First-principles data

| Formula | Space group | Case | Functional | Computed electronic band gap [eV] |
|---|---|---|---|---|
| LuCuO2 | No. 194 | (10-10)-plane biaxial strain: -1.5%, cell clamped out of plane | DFT-HSE06 | 3.94 |